Computed values

Crystal & Symmetry & Theory & Result \\
\hline
VTaSi2 & P-6m2 & GGA-PBEsol & mean Fermi velocity 2.842 10⁵ m/s; Drude plasma energy (mean over directions) 3.588 eV; Drude plasma energy (in the basal plane) 3.138 eV; Drude plasma energy (along c) 4.352 eV; resistivity times mean free path, ρλ (mean over directions) 14.14 10⁻¹⁶ Ω m²; resistivity times mean free path, ρλ (in the basal plane) 17.76 10⁻¹⁶ Ω m² \\
GeC & R$\bar{3}$m & RPBE & mean electron effective mass 0.32 m_e \\